First-principles data

Formula  Case  Theory  Remark  Electronic reaction energy [eV]  Reaction free energy with each gas at 1 bar (200 °C) [eV]  Reaction free energy with each gas at 1 bar (300 °C) [eV]  Reaction free energy with each gas at 1 bar (400 °C) [eV]
the reaction 116/5 Ti5Si3(s) + Ti(CH3CH(CH3)O)4(g) → 87/5 Ti5Si4(s) + 14 TiH2(s) + 12 TiC(s) + 4 TiO(s)  -  rev-vdW-DF2  this method missed its lab check, putting depositions too far uphill  -30.49  -29.00  -28.20  -27.38
reaction WO2Cl2(g) + 1/4 (CH3)3CNH2(g) → W(s) + CO2(g) + 2 HCl(g) + 1/4 NH3(g)  -  r2SCAN+rVV10//rev-vdW-DF2  this method missed its lab check, putting depositions too far uphill  2.15  0.77  0.52  0.27
reaction 9 Cu(hfac)(vtms)(g) + 67 [Al(CH3)2Cl]2(g) + 117/2 H2(g) → Cu9Al4(s) + 63 AlH(CH3)2(g) + 67 Al(CH3)Cl2(g) + 9 vtms(g) + 18 C2H2(g) + 18 CO(g) + 66 CH3(g) + 54 HF(g)  hfac: hexafluoroacetylacetonate, vtms: vinyltrimethylsilane, SiC5H12  rev-vdW-DF2  this method missed its lab check, putting depositions too far uphill  278.83  132.27  104.50  76.99
reaction 92/5 Ti5Si3(s) + Ti(N(CH3)2)4(g) → 69/5 Ti5Si4(s) + 12 TiH2(s) + 8 TiC(s) + 4 TiN(s)  -  optB88-vdW//rev-vdW-DF2  this method missed its lab check, putting depositions too far uphill  -30.04  -28.72  -28.04  -27.35
reaction 4 HfCpCl3(g) + 1/2 H2(g) + 2 SiH4(g) → HfSi2(s) + 3 HfCl4(g) + 17/2 C2H2(g) + 3 CH4(g)  -  r2SCAN+rVV10//rev-vdW-DF2  this method missed its lab check, putting depositions too far uphill  18.84  12.37  11.09  9.80
the reaction Ru(hfac)2(CO)2(g) + BH3(g) → Ru(s) + BH2OC(CF3)(CHC(CF3)(O))(g) + Hhfac(g) + 2 CO(g)  Hhfac: hexafluoroacetylacetone (enol), hfac: hexafluoroacetylacetonate  rev-vdW-DF2  this method missed its lab check, putting depositions too far uphill  0.35  -1.35  -1.69  -2.03
reaction Pt(CH3)2(cod)(g) + 5/2 chd(g) → Pt(s) + 7/2 C6H6(g) + C2H4(g) + C2H2(g) + 11/2 H2(g)  chd: 1,3-cyclohexadiene, cod: 1,5-cyclooctadiene  optB88-vdW//rev-vdW-DF2  this method missed its lab check, putting depositions too far uphill  2.59  -3.40  -4.39  -5.39
CoH(PF₃)₄(g) + 4/3 O₃(g) -> Co(s) + 4 POF₃(g) + 1/2 H₂(g)  -  rev-vdW-DF2  this method missed its lab check, putting depositions too far uphill  -10.74  -12.07  -12.35  -12.60